Computed values

Mo₆IrAl (space group Pm3̄, No. 200)
functional: DFT (PBEsol)
bulk modulus: 272 GPa

ScAl4P3Se3 (space group Pmm2)
functional: DFT (PBEsol)
bulk modulus: 50 GPa

BaIn5 (space group P6/mmm)
functional: DFT (PBEsol)
bulk modulus: 37 GPa

MgCd₄SeS₄ (space group I4̄, No. 82)
functional: DFT (PBEsol)
bulk modulus: 58 GPa

HgZn₂S₃ (space group P6₃mc, No. 186)
functional: DFT (PBEsol)
bulk modulus: 70 GPa

La₂AuCu (space group P4/mmm, No. 123)
functional: PET-OMat-S (machine-learned potential)
bulk modulus: 58 GPa

SrFe₂C₂ (space group I4/mmm, No. 139)
functional: MACE-MPA-0 (machine-learned potential)
bulk modulus: 127 GPa

CdZrNi₂ (space group P4/mmm, No. 123)
functional: GAM
bulk modulus: 102 GPa

Li₄BaBi₂ (space group R3̄m, No. 166)
functional: DFT (PBEsol)
bulk modulus: 28 GPa

MoPt6Zn (space group P4/mmm)
functional: HSE06 hybrid DFT
bulk modulus: 256 GPa

Na₃LiSn₂O₆ (space group P1, No. 1)
functional: DFT (PBEsol)
bulk modulus: 61 GPa

Sc₂InY₃N₆ (space group P3̄m1, No. 164)
functional: PET-OMAD-S+D3(BJ) (machine-learned potential)
bulk modulus: 184 GPa

Nb₃MoS₅Se₃ (space group P3m1, No. 156)
functional: rVV10
bulk modulus: 50 GPa

MgZn₂Se₃ (space group P6₃mc, No. 186)
functional: DFT (PBEsol)
bulk modulus: 58 GPa

BaRhCu₂ (space group R3̄m, No. 166)
functional: DFT (PBEsol)
bulk modulus: 72 GPa

ZrHf2TaN4 (space group P2/m)
functional: SevenNet-0 (machine-learned potential)
bulk modulus: 295 GPa

PtPdAgIn (space group Pmmm)
functional: DFT (PBEsol)
bulk modulus: 168 GPa

NaLi₂TaSSe₃ (space group Cm, No. 8)
functional: DFT (PBEsol)
bulk modulus: 9 GPa

Bi₂O₂Te (bismuth oxytelluride) (space group Fmmm, No. 69)
functional: DFT (PBEsol)
bulk modulus: 81 GPa

CoAu2AgIn (space group P3m1)
functional: PET-OMat-S (machine-learned potential)
bulk modulus: 90 GPa

Fe₂CoNi₅ (space group P2/m, No. 10)
functional: PET-OMat-S (machine-learned potential)
bulk modulus: 184 GPa

BaSrSi (space group F-43m)
functional: DFT (PBEsol)
bulk modulus: 26 GPa

KAgTe (space group P4/nmm, No. 129)
functional: DFT (PBEsol)
bulk modulus: 26 GPa

ordered TaSi₀.₅Ge₀.₅ (space group Amm2, No. 38)
functional: PET-OMAD-S (machine-learned potential)
bulk modulus: 184 GPa

WPtAg (space group P4/nmm)
functional: DFT (PBEsol)
bulk modulus: 214 GPa

Al₂Si₂S₃O₃ (space group P1, No. 1)
functional: DFT (PBEsol)
bulk modulus: 100 GPa

Y2AsO2 (space group I4/mmm)
functional: HSE06 hybrid DFT
bulk modulus: 82 GPa

MgMnPd₄Au₂N₂ (space group I4/mmm, No. 139)
functional: DFT (PBEsol)
remark: not the ground state
bulk modulus: 179 GPa

Cd₂Hg₂SSe₃ (space group P3m1, No. 156)
functional: DFT (PBEsol)
bulk modulus: 53 GPa

Ta₂Ti (space group I4/mmm, No. 139)
functional: r2SCAN meta-GGA
bulk modulus: 160 GPa

NbVO₅ (space group P2₁/m, No. 11)
functional: CHGNet 0.3.0+D3(BJ) (machine-learned potential)
bulk modulus: 62 GPa

PbZnSn₂Se₄ (space group Pmmm, No. 47)
functional: MACE-MPA-0 (machine-learned potential)
bulk modulus: 50 GPa